BiTaO$_4$(010) (Pnna)/AlInN$_2$(010) (Pmc2$_1$) [wurtzite (10-10)] interface / r2SCAN+rVV10 / work per unit area to separate the interface into two free surfaces: 1.16 J/m^2 / minimum interfacial distance: 2.21 Å / potential step due to the interface dipole: -1.05 eV
LaS(100) (Fm$\bar{3}$m)/Fe(100) (Im$\bar{3}$m) interface / r2SCAN+rVV10 / work per unit area to separate the interface into two free surfaces: 1.03 J/m^2 / minimum interfacial distance: 2.47 Å / contact potential difference: -1.70 eV
Pnma BiF3(010) on Fm-3m NaF(100) / r2SCAN+rVV10 / work per unit area to separate the interface into two free surfaces: 0.347 J/m^2 / minimum interfacial distance: 2.27 Å / potential step due to the interface dipole: 1.30 eV
Ni$_3$B(011) (Pnma)/MgNb$_2$O$_6$(110) (Pbcn) interface / r2SCAN+rVV10 (remark: this method failed a lab check: work of separation) / work per unit area to separate the interface into two free surfaces: 1.66 J/m^2